First-principles data

Formula & System & Functional & Remark & Solution energy (taking up monoclinic NbON and giving off monoclinic HfO2) [eV per Nb] \\
\hline
free-standing (101) slab of tetragonal (P42/nmc) HfO$_2$ with 6 cation layers & indexed on a 3.6 × 3.6 × 5.2 Å cell, bare, doped with 1 Nb for Hf and 1 N for O per 45 Å² cell, dopants in the second cation layer & one-shot HSE06 on r²SCAN+rVV10 orbitals and geometries & not checked against measurements; the doped film is only metastable & 0.385 \\